DFT results

crystal	case	method	remark	Fermi contact term for ⁶⁹Ga [MHz]	⁶⁹Ga anisotropic hyperfine parameter b (A∥ = a + 2b) [MHz]
wurtzite GaN	As-As pair (As<sub>N</sub>–As<sub>N</sub>), charge +1, spin 1/2, about Cs symmetry, nucleus: Ga with 3 N at 1.92 to 1.93 Å and 1 As at 2.28 Å, 2.28 Å from the atom with the most spin, mean of 2 alike	r2SCAN on HSE06 geometries	the isotropic part lacks core polarization; in a test radical the isotropic part was over 25% off the all-electron value	-25.6	-1.45
beta-Ga<sub>2</sub>O<sub>3</sub>	Fe-Ge pair (Fe<sub>Ga</sub>–Ge<sub>Ga</sub>), charge 0, spin 2, on the Ga site with 4 O at a mean 1.84 Å and the Ga site with 6 O at a mean 2.00 Å, about C1 symmetry, nucleus: Ga with 4 O at 1.81 to 1.86 Å, 3.36 Å from the atom with the most spin	PBEsol on HSE06 geometries	the isotropic part lacks core polarization	10.7	0.76
cubic AsGa	substitutional Pt impurity at the Ga site (Pt<sub>Ga</sub>), charge 0, spin 3/2, about Td symmetry, nucleus: Ga with 4 As at 2.45 to 2.46 Å, 8.01 Å from the atom with the most spin, mean of 12 alike	r2SCAN on HSE06 geometries	the ground state is unsure; the isotropic part lacks core polarization; in a test radical the isotropic part was over 25% off the all-electron value	6.33	0.66